Computed values

DFT-r2SCAN predicts that the (100) face of cubic RhYb (Pm3̄m, #221) (top layer a half layer of Yb, then Rh) has a tensile surface stress averaged over directions of 2.7 N/m. DFT-r2SCAN predicts that orthorhombic CoAsS (Pmn2₁, #31) has an energy of formation of -0.5 eV per atom. DFT-HSE06 gives a complex of a substitutional Ge impurity and a substitutional P impurity (Ge_Si–P_Si) in Si a net spin moment (charge +1) of 0 μB. r²SCAN on a learned potential's paths predicts that Mgᵢ diffusion in ordered inverse spinel TiMg₂O₄ (ion charge: 2, path: the easiest) has a migration barrier of 0.25 eV.